Computed values

We ran harmonic transition-state theory on rev-vdW-DF2 on the reaction Al(CH3CH(CH2)CH3)(Me-amd)* → Al(CH3CH(CH2)CH3)* + Me-amd* on Al-terminated Ni2Al3(10-11) (Me-amd: N,N'-dimethylacetamidinate) (remark: this method missed its lab check on barriers; DFT didn't follow the whole path) and found that its log10 of the forward rate constant in s⁻¹ at 200 °C is 4.9, its log10 of the forward rate constant in s⁻¹ at 300 °C is 6.5, its log10 of the forward rate constant in s⁻¹ at 400 °C is 7.7 and its base-10 logarithm of the per-site reverse rate constant in s⁻¹ at 300 °C and unit coverages is 5.2.

When the transfer of one hydrogen atom from CH3OH* to the surface, leaving CH3O*, on Rh(211) initially covered with 1.7 EtCp groups/nm² (supercell area of 1.78 nm²) is calculated with harmonic transition-state theory on r2SCAN+rVV10//rev-vdW-DF2 (remark: the same calculation in rev-vdW-DF2 missed its lab check on clean surfaces' barriers; the slab's lower magnetic state isn't used), the log10 of the forward rate constant in s⁻¹ at 200 °C is 8.6, the log10 of the forward rate constant in s⁻¹ at 300 °C is 9.3, the log10 of the forward rate constant in s⁻¹ at 400 °C is 9.9 and the base-10 logarithm of the per-site reverse rate constant in s⁻¹ at 300 °C and unit coverages is 3.8.

When the reaction Ir(cod)(Cp)* + H* → Ir(cod)* + CpH* on Ir(211) precovered with 5.5 H per nm² (1.82 nm² cell, cod: 1,5-cyclooctadiene) is calculated with harmonic transition-state theory on RPBE//rev-vdW-DF2 (remark: an adsorbate's ring lies on the surface, and has nearly left its metal; the barrier may be far too high, as the path may not begin at the reactant's lowest pose; the path may rise further; the barrier may be too low, as DFT didn't follow the whole path; only an estimate, as no saddle converged; may be too fast, as any rise to the separated fragments isn't counted), the log10 k_fwd (s⁻¹ per site, unit coverages) at 200 °C is 4.3, the log10 k_fwd (s⁻¹ per site, unit coverages) at 300 °C is 5.9 and the log10 k_fwd (s⁻¹ per site, unit coverages) at 400 °C is 7.1.

When the reaction Hf(N(CH3)2)4(NH)* + H* → Hf(N(CH3)2)3(NH)* + HN(CH3)2* on Hf/N-terminated HfN(100) is calculated with harmonic transition-state theory on optB88-vdW//rev-vdW-DF2 (remark: the same calculation in rev-vdW-DF2 missed its lab check on barriers; a much lower path may exist), the log10 k_fwd (s⁻¹ per site, unit coverages) at 200 °C is -9.7, the log10 k_fwd (s⁻¹ per site, unit coverages) at 300 °C is -5.7, the log10 k_fwd (s⁻¹ per site, unit coverages) at 400 °C is -3.0 and the base-10 logarithm of the per-site reverse rate constant in s⁻¹ at 300 °C and unit coverages is -3.0.

When the reaction Al(C2H5)3* → Al(C2H5)2* + C2H5* on Al/Ni-terminated NiAl(110) precovered with 2.4 dmap per nm² (1.64 nm² cell, dmap: 1-dimethylamino-2-propoxide) is calculated with harmonic transition-state theory on optB88-vdW//rev-vdW-DF2 (remark: the same calculation in rev-vdW-DF2 missed its lab check on clean surfaces' barriers; it may split as it lands; the layer has a lower arrangement that the search missed; the saddle has no imaginary mode on a rigid slab; may be too fast, as any rise to the separated fragments isn't counted), the log10 of the forward rate constant in s⁻¹ at 200 °C is 1.2, the log10 of the forward rate constant in s⁻¹ at 300 °C is 2.5 and the log10 of the forward rate constant in s⁻¹ at 400 °C is 3.4.

When the reaction Cu(Cp)* → Cu* + (Cp)* on Al/Cu-terminated η2-CuAl(001) (axes b < c < a) is calculated with harmonic transition-state theory on RPBE//rev-vdW-DF2, the log10 of the forward rate constant in s⁻¹ at 200 °C is 5.5, the log10 of the forward rate constant in s⁻¹ at 300 °C is 6.6, the log10 of the forward rate constant in s⁻¹ at 400 °C is 7.4 and the base-10 logarithm of the per-site reverse rate constant in s⁻¹ at 300 °C and unit coverages is 9.1.

When the reaction Ru(EtCp)(dmpd)* → Ru(cyclo[C(CH2CH3)CCHCHCH])(dmpd)* + H* on Ru(10-15) precovered with 5.9 NH per nm² (1.69 nm² cell, dmpd: 2,4-dimethylpentadienyl) is calculated with harmonic transition-state theory on r2SCAN+rVV10//rev-vdW-DF2 (remark: the same calculation in rev-vdW-DF2 missed its lab check on clean surfaces' barriers; the layer rearranges into a higher form than its reference, and a lower one may exist; the search may have missed a lower arrangement of the layer; may be too fast, as any rise to the separated fragments isn't counted), the log10 of the forward rate constant in s⁻¹ at 200 °C is 4.9, the log10 of the forward rate constant in s⁻¹ at 300 °C is 6.2, the log10 of the forward rate constant in s⁻¹ at 400 °C is 7.2 and the log10 γ (reaction probability per gas-phase collision with the surface, no blocking by the layer, 300 °C) is 0.0.

When MoF6* → MoF5* + F* on Mo(321) with 10.8 × 10¹⁴ F atoms/cm² present beforehand (supercell area of 1.11 nm²) is calculated with harmonic transition-state theory on RPBE//rev-vdW-DF2 (remark: it may split as it lands; may be too fast, as any rise to the separated fragments isn't counted; the reactant is unbound in this method, so this means little), the log10 of the forward rate constant in s⁻¹ at 200 °C is 11.1, the log10 of the forward rate constant in s⁻¹ at 300 °C is 11.3 and the log10 of the forward rate constant in s⁻¹ at 400 °C is 11.4.